Simulation summary

Within r2SCAN-D4/SMD//B3LYP-D4 with 12 explicit outer waters, the aqueous-phase conversion of [AsO2(H3SiO4)(OH)]⁻ to [AsO2(H3SiO4)2]⁻ by H4SiO4 with release of H2O (ligand, in any protonation state: silicate) (remark: not checked against measurements, and ωB97M-V/SMD's mean absolute error on binding constants is 2.5 log units) is found to have a log_10 K (25 °C) of -4.8.

the substitution step from [CrO2(OH)2] + C2H4O2 to [CrO3(C2H4O2)] + H2O in water (ligand, in any protonation state: acetate) was studied in DLPNO-CCSD(T)/CBS//B3LYP-D4 plus ωB97M-V/SMD solvation with no outer waters (remark: not checked against measurements, and ωB97M-V/SMD's mean absolute error on binding constants is 9.3 log units; a large T1 diagnostic), where its log_10 K (25 °C) equals 0.1.

the substitution step from [CrO2(OH)2] + C3H4O4 to [CrO2(C3H3O4)(OH)] + H2O in water (ligand, in any protonation state: malonate) was studied in DLPNO-CCSD(T)/CBS//B3LYP-D4 plus ωB97M-V/SMD solvation with no outer waters (remark: not checked against measurements, and ωB97M-V/SMD's mean absolute error on binding constants is 9.3 log units; a large T1 diagnostic), where its log_10 K (25 °C) equals -2.9.

the aqueous equilibrium [WO4]²⁻ + C4H6O5 ⇌ [WO2(C4H3O5)(OH)]²⁻ + H2O (ligand, in any protonation state: L-malate) was studied in ωB97M-V/C-PCM//B3LYP-D4 with no outer waters (remark: not checked against measurements, and ωB97M-V/SMD's mean absolute error on binding constants is 9.3 log units), where its log_10 K (25 °C) equals 19.7.

the reaction of [Ge(C3H2O4)(OH)4]²⁻ with C3H4O4 in water to give [Ge(C3H2O4)2(OH)2]²⁻ plus 2 H2O (ligand, in any protonation state: malonate) was studied in ωB97M-V/SMD//B3LYP-D4 with no outer waters (remark: not checked against measurements, and ωB97M-V/SMD's mean absolute error on binding constants is 9.3 log units), where its log_10 K (25 °C) equals 9.8 and its standard reaction Gibbs energy at 25 °C equals -56.1 kJ/mol.

Within PBE0-D3(BJ)/SMD//B3LYP-D4 with 12 explicit outer waters, the substitution step from [MoO2(C2HO4)2(H2O)] + C2H2O4 to [MoO2(C2HO4)2(C2H2O4)] + H2O in water (ligand, in any protonation state: oxalate) (remark: not checked against measurements, and ωB97M-V/SMD's mean absolute error on binding constants is 2.5 log units) is found to have a log_10 K (25 °C) of -6.7.

the aqueous equilibrium [Ge(OH)5]⁻ + C9H7NO ⇌ [Ge(C9H6NO)(OH)4]⁻ + H2O (ligand, in any protonation state: 8-hydroxyquinolinate) was studied in r2SCAN-D4/SMD//B3LYP-D4 with no outer waters (remark: not checked against measurements, and ωB97M-V/SMD's mean absolute error on binding constants is 9.3 log units), where its log_10 K (25 °C) equals 3.6.

aqueous [As(C3H2O4)(OH)4]⁻ + C3H4O4 ⇌ [As(C3H3O4)2(OH)4]⁻ (ligand, in any protonation state: malonate) was studied in PBE0-D3(BJ)/SMD//B3LYP-D4 with no outer waters (remark: not checked against measurements, and ωB97M-V/SMD's mean absolute error on binding constants is 9.3 log units), where its log_10 K (25 °C) equals -4.0.

the aqueous equilibrium [MoO(OH)3(H2O)] + C3H4O4 ⇌ [MoO(C3H2O4)(OH)(H2O)2] + H2O (ligand, in any protonation state: malonate) was studied in LC-ωPBE-D3(BJ)/SMD//B3LYP-D4 with no outer waters (remark: not checked against measurements, and ωB97M-V/SMD's mean absolute error on binding constants is 9.3 log units), where its log_10 K (25 °C) equals 5.3.

Within ωB97M-V/SMD//B3LYP-D4 with no outer waters, the aqueous equilibrium [TiO(H2O)5]²⁺ + C2H5NO2 ⇌ [Ti(C2H4NO2)(OH)(H2O)3]²⁺ + 2 H2O (ligand, in any protonation state: acetohydroxamate) (remark: not checked against measurements, and ωB97M-V/SMD's mean absolute error on binding constants is 9.3 log units) is found to have a log_10 K (25 °C) of 3.7 and a standard reaction Gibbs energy at 25 °C of -20.9 kJ/mol.

the reaction of [TiO(C2H4NO2)(OH)3(H2O)]²⁻ with C2H5NO2 in water to give [TiO(C2H4NO2)2(OH)2]²⁻ plus 2 H2O (ligand, in any protonation state: glycinate) was studied in ωB97M-V/SMD//B3LYP-D4 with 12 explicit outer waters plus a DLPNO-CCSD(T) correction found without them (remark: not checked against measurements, and ωB97M-V/SMD's mean absolute error on binding constants is 2.5 log units), where its log_10 K (25 °C) equals 6.4.

aqueous [MoO3(OH)]⁻ + C4H6O5 ⇌ [MoO2(C4H4O5)(OH)(H2O)]⁻ (ligand, in any protonation state: L-malate) was studied in ωB97M-V/SMD//B3LYP-D4 with no outer waters (remark: not checked against measurements, and ωB97M-V/SMD's mean absolute error on binding constants is 9.3 log units), where its log_10 K (25 °C) equals 2.6 and its standard reaction Gibbs energy at 25 °C equals -14.9 kJ/mol.

Within ωB97M-V/SMD//B3LYP-D4 with 12 explicit outer waters, the substitution step from [NbO(H3SiO4)(OH)2(H2O)2] + H4SiO4 to [NbO(H3SiO4)2(OH)(H2O)2] + H2O in water (ligand, in any protonation state: silicate) (remark: not checked against measurements, and ωB97M-V/SMD's mean absolute error on binding constants is 2.5 log units) is found to have a log_10 K (25 °C) of 3.4 and a standard reaction Gibbs energy at 25 °C of -19.4 kJ/mol.

Within ωB97M-V/C-PCM//B3LYP-D4 with no outer waters, the aqueous-phase complexation reaction Ru(OH)4(H2O)2 + C6H8O7 ⇌ Ru(C6H5O7)(OH)(H2O)2 + 3 H2O (ligand, in any protonation state: citrate) (remark: not checked against measurements, and ωB97M-V/SMD's mean absolute error on binding constants is 9.3 log units) is found to have a log_10 K (25 °C) of 15.2.

the reaction of [Ge(OH)6]²⁻ with C2H5NO2 in water to give [Ge(C2H3NO2)(OH)4]²⁻ plus 2 H2O (ligand, in any protonation state: acetohydroxamate) was studied in ωB97M-V/SMD//B3LYP-D4 with no outer waters (remark: not checked against measurements, and ωB97M-V/SMD's mean absolute error on binding constants is 9.3 log units), where its log_10 K (25 °C) equals 9.5 and its standard reaction Gibbs energy at 25 °C equals -54.0 kJ/mol.

Within r2SCAN-D4/SMD//B3LYP-D4 with no outer waters, the aqueous equilibrium [Zr(OH)4(H2O)2] + C5H2F6O2 ⇌ [Zr(C5HF6O2)(OH)3(H2O)] + 2 H2O (ligand, in any protonation state: hexafluoroacetylacetonate) (remark: not checked against measurements, and ωB97M-V/SMD's mean absolute error on binding constants is 9.3 log units) is found to have a log_10 K (25 °C) of 10.8.

Within DLPNO-CCSD(T)/CBS//B3LYP-D4 plus ωB97M-V/SMD solvation with no outer waters, the aqueous equilibrium [Pt(NH3)(OH)4(H2O)] + NH3 ⇌ [Pt(NH3)2(OH)4] + H2O (remark: not checked against measurements, and ωB97M-V/SMD's mean absolute error on binding constants is 9.3 log units) is found to have a log_10 K (25 °C) of 13.6.

Within PBE0-D3(BJ)/SMD//B3LYP-D4 with 12 explicit outer waters, the reaction of [Hf(C3H2O4)(OH)4]²⁻ with C3H4O4 in water to give [Hf(C3H2O4)2(OH)2]²⁻ plus 2 H2O (ligand, in any protonation state: malonate) (remark: not checked against measurements, and ωB97M-V/SMD's mean absolute error on binding constants is 2.5 log units) is found to have a log_10 K (25 °C) of 9.2.

Within r2SCAN-D4/SMD//B3LYP-D4 with 12 explicit outer waters, the substitution step from [Zr(OH)4(H2O)2] + C3H7NO3 to [Zr(C3H6NO3)(OH)3(H2O)2] + H2O in water (ligand, in any protonation state: L-serinate) (remark: not checked against measurements, and ωB97M-V/SMD's mean absolute error on binding constants is 2.5 log units) is found to have a log_10 K (25 °C) of 0.4.

the aqueous equilibrium [Sn(H2PO4)(OH)3(H2O)2] + H3PO4 ⇌ [Sn(H2PO4)2(OH)2(H2O)2] + H2O (ligand, in any protonation state: phosphate) was studied in r2SCAN-D4/SMD//B3LYP-D4 with no outer waters (remark: not checked against measurements, and ωB97M-V/SMD's mean absolute error on binding constants is 9.3 log units), where its log_10 K (25 °C) equals 9.1.

the complex formation equilibrium C6H6O + [Hf(OH)2(H2O)6]²⁺ ⇌ [Hf(C6H5O)(OH)(H2O)6]²⁺ + H2O in aqueous medium (ligand, in any protonation state: phenolate) was studied in PBE0-D3(BJ)/SMD//B3LYP-D4 with 12 explicit outer waters (remark: not checked against measurements, and ωB97M-V/SMD's mean absolute error on binding constants is 2.5 log units), where its log_10 K (25 °C) equals 2.1.

the aqueous reaction [Sb(OH)6]⁻ + C6H6O2 → [Sb(C6H4O2)(OH)4]⁻ + 2 H2O (ligand, in any protonation state: catecholate) was studied in r2SCAN-D4/SMD//B3LYP-D4 with no outer waters (remark: not checked against measurements, and ωB97M-V/SMD's mean absolute error on binding constants is 9.3 log units), where its log_10 K (25 °C) equals 7.1.

Within ωB97M-V/C-PCM//B3LYP-D4 with no outer waters, the aqueous-phase complexation reaction Ru(OH)4(H2O)2 + C3H4O4 ⇌ RuO(C3H2O4)(H2O)3 + 2 H2O (ligand, in any protonation state: malonate) (remark: not checked against measurements, and ωB97M-V/SMD's mean absolute error on binding constants is 9.3 log units) is found to have a log_10 K (25 °C) of 9.8.

aqueous [WO3(OH)]⁻ + C2H6O2 ⇌ [WO2(C2H4O2)(OH)(H2O)]⁻ (ligand, in any protonation state: ethylene glycol) was studied in PBE0-D3(BJ)/SMD//B3LYP-D4 with 12 explicit outer waters (remark: not checked against measurements, and ωB97M-V/SMD's mean absolute error on binding constants is 2.5 log units), where its log_10 K (25 °C) equals 1.1.